Computed values

[r2SCAN meta-GGA] ZrGa/4H-SiC (0001): interfacial energy γ = 1.86 J m⁻²